cubic antiperovskite Ca3SbN by DFT-r2SCAN => largest eigenvalue of κ_lat (r2SCAN, phonon BTE, T = 300 K) 6.62 W/(m K)
MgO (Fm-3m, No. 225) by DFT-r2SCAN => largest eigenvalue of κ_lat (r2SCAN, phonon BTE, T = 300 K) 58.11 W/(m K)
Ca2HfO4 (Pbam, No. 55) by DFT-r2SCAN => largest eigenvalue of κ_lat (r2SCAN, phonon BTE, T = 300 K) 14.84 W/(m K), r2SCAN gain in phonon thermal conductivity at room temperature with all elements monoisotopic 0.85 %
Mg2Ge3O8 (P63mc, No. 186), temperature: 300 by DFT-r2SCAN => largest eigenvalue of κ_lat (r2SCAN, phonon BTE, T = 300 K) 15.52 W/(m K), isotopically pure average lattice thermal conductivity at room temperature (r2SCAN, BTE) 13.78 W/(m K), four-phonon contribution to the total scattering rate of heat-carrying phonons at room temperature (BTE, r2SCAN) 2.0 %, phonon mean free path at 50% cumulative lattice thermal conductivity at room temperature (BTE, r2SCAN) 60.7 nm, r2SCAN phonon thermal conductivity in the a direction at room temperature from Boltzmann transport theory 15.52 W/(m K), phonon thermal conductivity along b at room temperature from r²SCAN Boltzmann transport calculations 15.52 W/(m K)
BaTm2O4 (Cmcm, No. 63) by DFT-r2SCAN => largest eigenvalue of κ_lat (r2SCAN, phonon BTE, T = 300 K) 10.28 W/(m K)
Mg2HgS3 (Cmc21, No. 36), temperature: 300 by r2SCAN+rVV10 => largest eigenvalue of κ_lat (r2SCAN, phonon BTE, T = 300 K) 2.91 W/(m K), isotopically pure average lattice thermal conductivity at room temperature (r2SCAN, BTE) 2.34 W/(m K), four-phonon contribution to the total scattering rate of heat-carrying phonons at room temperature (BTE, r2SCAN) 27.4 %, phonon mean free path at 50% cumulative lattice thermal conductivity at room temperature (BTE, r2SCAN) 12.1 nm, r2SCAN phonon thermal conductivity in the a direction at room temperature from Boltzmann transport theory 1.91 W/(m K), phonon thermal conductivity along b at room temperature from r²SCAN Boltzmann transport calculations 2.09 W/(m K)
ZnIn2SnO6 (Ibca, No. 73), temperature: 300 by DFT-r2SCAN => largest eigenvalue of κ_lat (r2SCAN, phonon BTE, T = 300 K) 5.55 W/(m K), isotopically pure average lattice thermal conductivity at room temperature (r2SCAN, BTE) 5.44 W/(m K), four-phonon contribution to the total scattering rate of heat-carrying phonons at room temperature (BTE, r2SCAN) 7.5 %, phonon mean free path at 50% cumulative lattice thermal conductivity at room temperature (BTE, r2SCAN) 67.4 nm, r2SCAN phonon thermal conductivity in the a direction at room temperature from Boltzmann transport theory 5.31 W/(m K), phonon thermal conductivity along b at room temperature from r²SCAN Boltzmann transport calculations 5.40 W/(m K)
CdZn2O3 (Cmc21, No. 36), temperature: 300 by DFT-r2SCAN => largest eigenvalue of κ_lat (r2SCAN, phonon BTE, T = 300 K) 13.52 W/(m K), isotopically pure average lattice thermal conductivity at room temperature (r2SCAN, BTE) 12.03 W/(m K), four-phonon contribution to the total scattering rate of heat-carrying phonons at room temperature (BTE, r2SCAN) 10.7 %, phonon mean free path at 50% cumulative lattice thermal conductivity at room temperature (BTE, r2SCAN) 62.7 nm, r2SCAN phonon thermal conductivity in the a direction at room temperature from Boltzmann transport theory 9.90 W/(m K), phonon thermal conductivity along b at room temperature from r²SCAN Boltzmann transport calculations 11.20 W/(m K)
Hg2SnSe4 (I-4, No. 82) by r2SCAN+rVV10 => largest eigenvalue of κ_lat (r2SCAN, phonon BTE, T = 300 K) 1.08 W/(m K)
AlSb (F-43m, No. 216) by DFT-r2SCAN => largest eigenvalue of κ_lat (r2SCAN, phonon BTE, T = 300 K) 60.94 W/(m K)
ordered ZnSe0.8S0.2 (R3m, No. 160) by DFT-r2SCAN => largest eigenvalue of κ_lat (r2SCAN, phonon BTE, T = 300 K) 15.73 W/(m K)
Cu4ZrSe4 (I-42m) by DFT-r2SCAN => largest eigenvalue of κ_lat (r2SCAN, phonon BTE, T = 300 K) 2.11 W/(m K)